First-principles data

r2SCAN+D3(BJ) gives a neutral interstitial O atom (O(i)) in Sn2HfS3Se3 in R3 (36-site supercell) a largest displacement magnitude among host-lattice atoms of 0.571 Å.
DFT-HSE06 predicts that Sr replacing K (SrK) in a sheet of OsKOBr4 (substituted fraction x = 1/4) has a largest local spin magnetic moment μ_spin of 0.001 Bohr magnetons.